{"compound": "baddeleyite-type hafnium oxide", "system": "C interstitial (Cᵢ), spin state with total moment 0 μB for defect charge +4 and 1 μB for defect charge +3, metastable form of the defect at charge +3", "method": "HSE06", "remark": "one charge is never the lowest (negative U); such energies were too low in their lab check", "vertical optical ionization energy, electron to the conduction band, initial charge state +3 [eV]": 2.46}
{"compound": "quartz (silica)", "space_group": "P3₂21, no. 154", "system": "Os at the Si position (Os(Si)), N↑ − N↓ equivalent to 2 μB at q = -2 and 3 μB at q = -3", "method": "HISS", "remark": "a lower electronic state was found; an unsure charge correction; such values missed their lab check", "vertical optical ionization energy, electron to the conduction band, initial charge state -3 [eV]": 2.63, "vertical emission energy for recombination of a valence band hole with the defect in charge state -3 [eV]": 6.35}
{"compound": "beta-silicon nitride", "system": "Se at the N position (Se(N)), 3-fold Si-coordinated N site, mean distance 1.74 Å, total magnetic moment 0 μB for q = +1 and 1 μB for q = 0, metastable configuration for q = 0", "method": "r2SCAN", "remark": "one charge is never the lowest (negative U); such energies were too low in their lab check", "vertical optical ionization energy, electron to the conduction band, initial charge state 0 [eV]": 2.85, "vertical emission energy for recombination of a valence band hole with the defect in charge state 0 [eV]": 2.13}
{"compound": "monoclinic IGZO (InGaZnO₄)", "space_group": "P2/m, no. 10", "system": "Si-vacancy pair (Si(Ga)–Vac(O)), cations ordered, O site, first shell of 1 Ga + 3 In with mean distance 2.15 Å, m_tot = 1 μB at q = +2 and 0 μB at q = +1, metastable (not lowest-energy) state at q = +1", "method": "HSE06", "remark": "one charge is never the lowest (negative U); the pair isn't bound at some charges; such energies were too low in their lab check", "vertical optical ionization energy, electron to the conduction band, initial charge state +1 [eV]": 1.30, "vertical emission energy for recombination of a valence band hole with the defect in charge state +1 [eV]": 1.72}